compound & system & method & remark & result \\
\hline
O atom transfer from adsorbed HCHO to the Si-terminated C54-TiSi₂(111) surface, leaving CH₂* & - & harmonic transition-state theory on rev-vdW-DF2 & this method missed its lab check on barriers & log10 of the rate constant of the forward reaction in s⁻¹ at 200 °C 7.2; log10 of the rate constant of the forward reaction in s⁻¹ at 300 °C 8.3; log10 of the rate constant of the forward reaction in s⁻¹ at 400 °C 9.1; log10 of the reverse reaction rate per site in s⁻¹ at unit coverages and 300 °C -1.3; log10 of the reactive sticking probability at 300 °C 0.0 \\
amorphous SiO2 with 4.1 OH per nm² & reaction O-[C5H13O2Si]* + HfCl4 → O-HfCl3* + [C5H13O2Si]Cl at a full inhibitor layer of trimethoxy(propyl)silane (bound by Si(nPr)(OMe)3 + H* → SiC5H13O2* + CH4O; 2.8 per nm²), less one molecule per cell,, 1.45 nm² cell & r2SCAN+rVV10 & not checked against measurements; one patch of a glass that a learned potential made; the slab has a lower form & ΔE, separated reactants → adsorbed products -0.49 eV \\
a-In–Ga–Zn–O with cation ratio In:Ga:Zn = 1:2:1 & O atom (bonded to 1 In and 2 Ga; 3.19 Å from the defect) at an O vacancy holding two H (charge +2; as one H on metal and a hydroxyl; the missing O was bonded to 1 In, 2 Ga and 1 Zn; nearest metals Zn at 1.8 Å, In at 2.0 Å, Ga at 2.4 Å, Ga at 2.8 Å and Ga at 3.2 Å) & LAK on r2SCAN geometries & such values missed their lab check; a learned potential made the glass; includes a lasting rearrangement of the glass & ¹⁷O quadrupole coupling constant (C_Q) 5.00 MHz \\
TiN(111) with a full monolayer of O at the next-layer N lattice sites and 1/3 ML H bonded to O & reaction O-H* + Ru(tmm)(CO)3 → O-Ru(CO)3(tmm·H)* (Ru(tmm)(CO)3 = tricarbonyl(trimethylenemethane)ruthenium), simulation cell cross-section 0.93 nm² & rev-vdW-DF2//r2SCAN+rVV10 & r2SCAN+rVV10 missed its lab check on barriers; a structure isn't fully relaxed; the saddle may be that of another motion & activation barrier from the adsorbed state 1.53 eV; ΔE‡ relative to the separated reactants 0.93 eV \\
w-AlN & Pd_Al center, neutral charge state, spin moment 3 μB, defect density 1×10²⁰ cm⁻³ & PBEsol (partly with r2SCAN force constants) + T-matrix and Boltzmann transport & the same calculation in r2SCAN missed its lab check; leaves out scattering by the defect's spin or reorientation & κL (⊥ c, 300 K) 121 W m⁻¹ K⁻¹; phonon thermal conductivity parallel to the c-axis at T = 300 K 123 W m⁻¹ K⁻¹ \\
dissociative electron capture by gaseous PI₂ to give PI + I⁻ & - & PBE0-D3(BJ)//ωB97X-D3(BJ) & not checked against measurements & thermochemical threshold Eth(0 K) -0.85 eV \\
wurtzite AlN co-doped with Mg (8.33% of cation sites) and Zr (8.33% of cation sites) & (0001)-oriented film at +3% biaxial strain, single Al₄₀Mg₄Zr₄N₄₈ special quasirandom structure & r2SCAN+rVV10 & - & average Born effective charge of Al perpendicular to the c axis 2.58 e; mean Z*zz of Al (z ∥ c) 2.79 e; average Born effective charge of Mg perpendicular to the c axis 1.83 e; mean Z*zz of Mg (z ∥ c) 2.11 e; average Born effective charge of Zr perpendicular to the c axis 3.76 e; mean Z*zz of Zr (z ∥ c) 4.36 e \\
pristine Cu(111) & reaction Hf(OtBu)4 → C16H35HfO4* + H* (by C-H scission; Hf(OtBu)4 = tetrakis(tert-butoxo)hafnium), simulation cell cross-section 1.48 nm² & optB88-vdW//r2SCAN+rVV10 & r2SCAN+rVV10 missed its lab check on barriers & activation barrier from the adsorbed state 1.44 eV; ΔE‡ relative to the separated reactants 0.15 eV \\
amorphous phase of InGaZnO₄ (3 K/ps quench) & In atom (bonded to 6 O; 2.78 Å from the defect) at an O vacancy (charge +2; the missing O was bonded to 2 In, 1 Ga and 1 Zn; nearest metals In at 2.0 Å, Zn at 2.1 Å, Ga at 2.3 Å, In at 2.8 Å and In at 2.8 Å) & DFT (r2SCAN) & not checked against measurements; a learned potential made the glass; includes a lasting rearrangement of the glass; without the cell's charged background, about 0.2 eV higher per unit of positive charge; with the core hole its sign may differ & initial-state ΔBE(In 1s) vs. the In mean in the defect-free film 0.12 eV; defect-induced initial-state shift in the In 1s binding energy of the same atom 0.17 eV \\
bare Ru(0001) surface & reaction Co(C5H5)(CO)* → Co(C5H5)* + CO* (further dissociation; following CoCp(CO)2 → Co(C5H5)(CO)* + CO*; the grafted Co is bonded to three Ru of the surface), periodic surface cell, 1.01 nm² & transition-state theory on RPBE//r2SCAN+rVV10 & not checked against measurements; a structure isn't fully relaxed; its electronic state is in doubt & log k (base 10, s⁻¹), 100 °C 8.5; log k (base 10, s⁻¹), 200 °C 9.5; log k (base 10, s⁻¹), 300 °C 10.1; log k (base 10, s⁻¹), 400 °C 10.6 \\
coherent epitaxial Pd film on Zr(0001) & 2-ML overlayer & r2SCAN+rVV10 & the slab's magnetism may be an artefact & surface work function 4.90 eV; shortest interfacial bond length to substrate Zr 2.66 angstrom; magnitude of the Hirshfeld spin population N↑ − N↓ per atom in the top layer 0.00 μ_B; d-band center (εd) of the topmost layer relative to EF -1.22 eV \\
bare Ir(111) surface & C atom (bonded to 3 H and N; one of 6 alike) of intact adsorbed SiH(NMe2)3, θ = 0.98 nm⁻² & r2SCAN on r2SCAN+rVV10 geometries & at best metastable, as a reacted form is lower & Q_Bader of C (ground state) 0.34 e; QTAIM charge of C in the presence of the core hole, including the hole's charge -0.76 e; change in adsorbate Bader electron population from the ground state to the core-hole state (overestimates electron transfer) 0.41; spread of the C 1s initial-state shifts across like atoms (highest minus lowest) 0.14 eV \\
ZrO₂:Ce (Pca2₁, Ce on 6.25% of cation sites) & (111)-oriented film at -2% biaxial strain, single Zr₃₀Ce₂O₆₄ special quasirandom structure & HSE06 on r2SCAN+rVV10 geometries & not checked against measurements & calculated band gap (counting any defect levels) 4.07 eV \\
the reactant complex of the gas-phase protolysis RhCl3 + CH3OH → Rh(CH3O)Cl2 + HCl & singlet & r2SCAN-D4//ωB97X-D3(BJ) & not checked against measurements; a ground state's spin is unsure & enthalpy relative to the separated reactants at 298 K -102.2 kJ mol⁻¹ \\
aqueous oxidation of the Si-Si bond of Si(OH)3-SiH3 (a cluster model of silicon) by peracetic acid with HF & 3 additional explicit water molecules, 1 M preassociated etchant, stepwise oxidation & ωB97M-V/SMD//B3LYP-D4 & this method missed its lab check & electronic energy of the reactant complex relative to the isolated reactants -46.7 kJ mol⁻¹; electronic energy change from the isolated reactants to the first TS (silicon–oxygen bond formation and 2 hydrogen transfers) 5.0 kJ mol⁻¹; electronic energy of the adduct intermediate relative to the separated reactants 2.9 kJ mol⁻¹; electronic energy of the second transition state relative to the separated reactants (Si-O forms, Si-Si breaks, O-O breaks and H transfer) 20.3 kJ/mol; electronic energy ΔE of the product complex referenced to the free reactants -603.1 kJ mol⁻¹ \\
one Co atom on free-standing monolayer h-BN with a four-atom hole (one B and its three neighbours) & - & r2SCAN+rVV10 & not checked against measurements; the atom falls into the opening, which then holds it; leaving the opening costs more & cross-layer diffusion barrier starting at the landing site 0.00 eV \\